Calculated properties

r2SCAN+D3(BJ) gives PdGeS4 (space group P2/m) (remark: doubtful: it includes the strain energy of another functional's geometry) a formation enthalpy of -0.4 eV/atom.
DFT (PBEsol) gives Cr1 Ni4 Y1 (space group F-43m) a formation enthalpy of -0.1 eV/atom.
DFT (PBEsol) predicts that Cs2NbCl4I2 (space group I4/mmm) has a formation enthalpy of -1.5 eV/atom.
r2SCAN meta-GGA predicts that BaEr2MnO5 (space group Immm) has a formation enthalpy of -3.1 eV/atom.
AM05 gives Au1 Ni1 Sn6 (space group R-3) (remark: doubtful: it includes the strain energy of another functional's geometry) a formation enthalpy of -0.1 eV/atom.
r2SCAN-L gives ScGa (space group Pnma) a formation enthalpy of -0.6 eV/atom.
DFT (PBEsol) predicts that V4GaPb (space group P4/mmm) has a formation enthalpy of 0.0 eV/atom.
DFT (PBE) predicts that As2 Mn1 Sm3 (space group Pnma) has a formation enthalpy of -0.9 eV/atom.
DFT-LDA predicts that Al3 Ga1 Mg2 Te8 (space group C2) (remark: doubtful: it includes the strain energy of another functional's geometry) has a formation enthalpy of -0.5 eV/atom.
DFT (PBEsol) predicts that Cd3 Ru2 Y1 (space group P6/mmm) has a formation enthalpy of 0.1 eV/atom.
DFT (PBEsol) gives As5 B6 N1 (space group Pmm2) a formation enthalpy of 0.0 eV/atom.
r2SCAN meta-GGA gives Ga2 Ni2 Sr1 (space group Fddd) a formation enthalpy of -0.4 eV/atom.
HSE06 hybrid DFT predicts that Cd3 Pb1 Se1 Te3 (space group R3m) (remark: doubtful: it includes the strain energy of another functional's geometry) has a formation enthalpy of -0.5 eV/atom.
r2SCAN meta-GGA predicts that S1 Se4 Te1 Zn6 (space group C2/m) has a formation enthalpy of -0.5 eV/atom.
OFR2 predicts that NbPt (space group Pnma) (remark: doubtful: it includes the strain energy of another functional's geometry) has a formation enthalpy of -0.6 eV/atom.
r2SCAN+D3(BJ) gives Mo3 S7 Se1 Ta1 (space group P3m1) a formation enthalpy of -1.1 eV/atom.
rev-vdW-DF2 gives As2 Ge1 Te4 (space group R-3m) (R-3m-ordered, unlike-pair fraction 20%) a formation enthalpy of 0.0 eV/atom.
MACE-MPA-0 (machine-learned potential) gives Mg5 Se4 Te1 (space group I4/mmm) a formation enthalpy of -1.1 eV/atom.
rVV10 gives Nb1 Re2 Se2 Te4 (space group P3m1) a formation enthalpy of -0.1 eV/atom.
r2SCAN meta-GGA predicts that Fe1 In2 Yb1 (space group Cmcm) (remark: doubtful) has a formation enthalpy of -0.2 eV/atom.
rVV10 gives Hf2ReS3Se3 (space group Cm) a formation enthalpy of -1.0 eV/atom.
PET-OMat-S (machine-learned potential) predicts that Si4 Ta5 V1 (space group P4/m) has a formation enthalpy of -0.6 eV/atom.
DFT (PBEsol) gives SrHF (strontium hydride fluoride) (space group P4/nmm) a formation enthalpy of -2.3 eV/atom.
r2SCAN meta-GGA predicts that Br6 Ca2 K1 Tl1 (space group R3) has a formation enthalpy of -2.1 eV/atom.
PET-OMat-S (machine-learned potential) gives Co3 Nb1 W1 (space group Cc) a formation enthalpy of 0.0 eV/atom.
PET-MAD-S 1.6+D3(BJ) (machine-learned potential) predicts that Br5 N2 P1 (space group P1) (remark: doubtful: the cell isn't fully relaxed) has a formation enthalpy of -0.4 eV/atom.
HSE06 hybrid DFT predicts that CrAs2 (chromium diarsenide) (space group Pa-3) (remark: doubtful: it includes the strain energy of another functional's geometry) has a formation enthalpy of -0.1 eV/atom.
AM05 predicts that In2Ru (space group P4/mmm) (remark: doubtful: it includes the strain energy of another functional's geometry) has a formation enthalpy of -0.1 eV/atom.
r2SCAN+rVV10 predicts that Al1 B1 Mn1 (space group C2/m) (remark: doubtful: it includes the strain energy of another functional's geometry) has a formation enthalpy of -0.2 eV/atom.
HSE06 hybrid DFT predicts that Sr3Mg4Y (space group P4/mmm) has a formation enthalpy of -0.1 eV/atom.
r2SCAN+rVV10 gives Al1 N5 Sc4 (space group R-3m) (remark: doubtful: it includes the strain energy of another functional's geometry) a formation enthalpy of -2.1 eV/atom.
PET-OMAD-S (machine-learned potential) predicts that Ga5 In2 P6 Sb1 (space group R3m) has a formation enthalpy of -0.3 eV/atom.